Calculated properties

Task: estimate the DFT (PBE) result for Mn1 Rb2 Se2 (Ibam) (+2.4% (100) biaxial strain).
Answer: distance from Mn to its farthest first-shell neighbor 2.587 Å and strain perpendicular to the (100) plane -2.116 %

Task: estimate the DFT (PBEsol) result for Ni1 Zn1 (P4/mmm) (using the PdZn cell parameters).
Answer: S-wave velocity of the polycrystalline material 2.253 km s⁻¹ and Debye temperature Θ_D from the average sound velocity 310.9 K

Q: What does DFT (PBE) give for Pb4Sn2Bi2O13 (Imm2)?
A: The ΔE_f is -1.26 eV per atom.

Task: estimate the PET-MAD-S 1.6 (machine-learned potential) result for CsAg3O2 (P-3m1).
Answer: average volume per atom 24.6 Å3/atom

Q: What does SevenNet-0 (machine-learned potential) give for Al3 O6 Sc1 (R3)?
A: The bulk modulus is 203 GPa.

Q: What does DFT (PBE) give for Se1 Sn3 Te2 (I4/mmm) (sheared by +3.6% between the [001] and [100] axes)?
A: The E(ε) − E(0) is 2.185 meV atom⁻¹ and the shear stress is 0.606 GPa.

Q: What does DFT-LDA give for ScIn2GaO6 (R3) (-3.6% biaxial strain in the (0001) plane)?
A: The average volume per atom is 11.1 Å3/atom.

Q: What does PW91 give for alpha-caesium tin iodide (+1.6% [001] uniaxial strain)?
A: The computed minimum direct band gap is 0.458 eV.

Q: What does PBE+D3(BJ) give for Se (P3121) (-2.4% biaxial strain in the (0001) plane, other dimensions held)?
A: The E(ε) − E(0) is 4.881 meV atom⁻¹ and the half-trace of the in-plane stress tensor (compression negative) is -1.364 GPa.

Q: What does DFT-LDA give for PtNiSi (P3m1)?
A: The DOS within ~0.2 eV of E_F is 0.391 states/eV per atom.

Q: What does DFT (PBE) give for GeF2 (P212121)?
A: The harmonic average of the effective mass of holes over crystal directions is 2.455 m0.

Q: What does r2SCAN meta-GGA give for a two-dimensional structure of Sb2S3 (diantimony trisulfide) (+2.4% equibiaxial in-plane strain)?
A: The E(ε) − E(0) is 5.652 meV atom⁻¹ and the avg. in-plane σ_2D (tension > 0) is 1.054 N/m.

Q: What does DFT-LDA give for Cu2 Sb2 Sr1 (P4/nmm) (+1% (001) biaxial strain)?
A: The DOS within ~0.2 eV of E_F is 0.320 states/eV per atom.

Task: estimate the PET-OMat-S+D3(BJ) (machine-learned potential) result for ordered InTe0.25Se0.25S0.5 (P3m1) (ordered, space group P3m1, 25% unlike pairs).
Answer: average volume per atom 29.3 Å3/atom

Task: estimate the DFT (PBEsol) result for Ru3Ni (P-6m2) (+2% biaxial strain in the (0001) plane).
Answer: average volume per atom 13.1 Å3/atom

Task: estimate the DFT (PBE) result for La1 Pt5 (P6/mmm).
Answer: computed band gap E_g 0.00 eV
Measurements on La1 Pt5 (P6/mmm) find a band gap of 0 eV (CaCu5 type, a metal, no gap).

Q: What does SevenNet-l3i5 (machine-learned potential) give for Ti2NbMoN4 (P3m1) (+0.5% uniaxial strain along [1-100])?
A: The E(ε) − E(0) is 0.292 meV atom⁻¹ and the axial stress under uniaxial loading (tensile positive) is 1.766 GPa.

Task: estimate the r²SCAN+D3(BJ) result for Sn2ZrS6 (P-3m1) (remark: doubtful).
Answer: c-axis lattice parameter 17.70 Å

Q: What does HSEsol give for La1 O6 Sc2 Y1 (P4/mmm)?
A: The computed minimum direct band gap is 4.004 eV.

Task: estimate the MACE-MPA-0+D3(BJ) (machine-learned potential) result for ordered Ba0.5Ca0.5Hf0.5Ti0.5O3 (F-43m).
Answer: average volume per atom 13.1 Å3/atom

Task: estimate the DFT (PBE) result for Hf1 Mo3 N4 (P-3m1).
Answer: DOS within ~0.2 eV of E_F 0.363 states/eV per atom

Q: What does DFT-LDA give for NaFeO2 (sodium ferrite) (C2/m) (+2% [001] uniaxial strain)?
A: The maximum local spin moment is 3.880 μB.
Measurements on unstrained NaFeO2 (β, Pna21) find an ordered moment of 4.2 μB (for Fe, 290 K).

Task: estimate the DFT (PBE) result for Cu1 H3 K1 (Pm-3m).
Answer: bulk modulus 55 GPa

Task: estimate the DFT (PBEsol) result for Al4 W1 (I4/m) (+2.4% (100) biaxial strain).
Answer: computed band gap E_g 0.00 eV